When a (001) slab of orthorhombic strontium manganite (C222₁, no. 20) (half a plane of SrO termination above O and Mn, from the bulk band edges) is calculated with HSE06, the ionization potential (IP) is 6.9 eV. When the (01-111) surface of rhombohedral Sb2Te3 (R-3m) (ending in Te (out of SbTe) over Sb (out of SbTe) and Te, from the bulk band edges) is calculated with r²SCAN+rVV10, the ionization potential (IP) is 4.5 eV.